DFT results

In5Cu10B5As2S18 [P1], pair in the middle configuration; MACE-MPA-0 (machine-learned potential); defect–defect interaction energy (negative if attractive) -0.041 eV